Calculated properties

Compound & Space group & System & Theory & Result \\
\hline
Cs$_{2}$F$_{6}$RbRu & I4/m, #87 & - & optB88-vdW & net magnetization 0.10 μ_B/atom \\
TiNb5Si3 & R3 & - & PET-OMat-S (machine-learned potential) & compression modulus 143 GPa \\
Lu$_{2}$NbO$_{8}$Ta & P$\bar{1}$, #2 & - & DFT-r2SCAN & hole effective mass (harmonic mean over directions) 1.778 m0 \\
cubic perovskite lanthanum aluminate & - & +1% equibiaxial strain in (001) & SevenNet-0 (machine-learned potential) & E$_{strained}$ − E$_{unstrained}$ 2.240 meV atom⁻¹; average in-plane stress (tensile positive) 3.195 GPa \\
AlSe$_{4}$SrTl & P4/nbm, #125 & - & SG4 & calculated E$_{g}$^dir 0.583 eV \\
Ga$_{3}$In$_{5}$SSe$_{7}$ & P3m1, #156 & +0.8% equibiaxial strain in (0001) & PBEsol+D3(BJ) & calculated E$_{gap}$ 0.43 eV \\
AlCu$_{3}$Pt$_{4}$ & I4/mmm, #139 & -2% equibiaxial strain in (001) & DFT-r2SCAN & a-axis lattice constant 3.904 angstrom; c-axis lattice parameter 14.19 angstrom; crystal density 15.33 g/cm3; mean nearest-neighbor separation 2.626 angstrom; shortest center-to-vertex distance in the Cu coordination polyhedron 2.620 angstrom; longest Cu–neighbour distance in the first coordination sphere 2.760 angstrom \\
AsGaP$_{5}$Sb$_{5}$ & Pmm2, #25 & - & DFT-HSE06 & calculated E$_{gap}$ 0.00 eV \\